Simulation summary

LaMg6Ga2 (P4/mmm), (112) surface by r²SCAN => work function φ 3.8 eV
TaTe5 (Cmcm, #63), (021) surface plane by r²SCAN+D4 => work function φ 4.5 eV
LuFe2Co (R-3m, #166), (11-26) surface plane by r²SCAN => work function φ 3.7 eV
RhBiSb (P2_1/c, #14), (11-1) surface plane by r²SCAN => work function φ 4.2 eV
MnFe4Ga (P-1, #2), (1-22) surface plane by r²SCAN => work function φ 4.6 eV
SrIr2B2 (Fddd, #70), (110) surface plane by r²SCAN => work function φ 4.1 eV
CePt3B (P4mm, #99), (110) surface plane by r²SCAN => work function φ 3.7 eV
HfMoAl6 (P4/mmm, #123), (113) surface plane by r²SCAN => work function φ 4.2 eV
Cs3Hg4 (C2/m), (40-1) surface by r²SCAN+rVV10 => work function φ 2.0 eV
Ru2Ir (Cmcm), (021) surface by r²SCAN+rVV10 => work function φ 4.5 eV
ScTiN2 (P4/mmm), (102) surface by r²SCAN => work function φ 3.0 eV
Zr3Ta2Ga3 (P6_3/mcm, #193), (11-22) surface plane by r²SCAN => work function φ 3.9 eV
Be26SbSe27 (F-43m, #216), (110) surface plane by r²SCAN => work function φ 5.1 eV
ScTiO (P4/nmm), (110) surface by r²SCAN => work function φ 3.2 eV
ScReAl (Imma, #74), (031) surface plane by r²SCAN => work function φ 3.9 eV
Sr2NiGe3 (Fmmm, #69), (111) surface plane, alternative termination, non-spin-polarized by r²SCAN => work function φ 3.4 eV
Sc5TeSe5 (C2/m, #12), (010) surface plane by r²SCAN => work function φ 3.4 eV
Zr4O (R-3), (10-11) surface by r²SCAN => work function φ 3.2 eV
V3Si2 (P4/mbm, #127), (111) surface plane by GGA-PBEsol => work function φ 4.6 eV
LiPd3Si2 (P21/m), (101) surface by r²SCAN => work function φ 4.3 eV
HfRe2 (P6_3/mmc, #194), (11-20) surface plane by r²SCAN => work function φ 4.4 eV
MnAl3 (I4/mmm, #139), (213) surface plane by r²SCAN => work function φ 4.2 eV
Pd8InSb2 (C2/m, #12), (112) surface plane by r²SCAN => work function φ 4.8 eV
Y3In (P6_3/mmc, #194), (10-11) surface plane by GGA-PBEsol => work function φ 3.1 eV